Computed values

ordered In₀.₁Ga₀.₁Al₀.₈As₀.₄Sb₀.₆ in Pm / M05-2X / photon energy at which the absorption coefficient reaches 10 μm⁻¹: 4.334 eV / optical reflectance for 589 nm light: 22.21 % / 589 nm refractive index: 2.783 / extinction coefficient k at 589 nm: 0.000 / 193 nm refractive index: 3.878 / extinction coefficient k at 193 nm: 3.161
PbS₃Sr₂ in C2/c / B3PW91 / photon energy at which the absorption coefficient reaches 10 μm⁻¹: 3.828 eV / optical reflectance for 589 nm light: 18.76 % / 589 nm refractive index: 2.528 / extinction coefficient k at 589 nm: 0.000 / 193 nm refractive index: 1.732 / extinction coefficient k at 193 nm: 1.711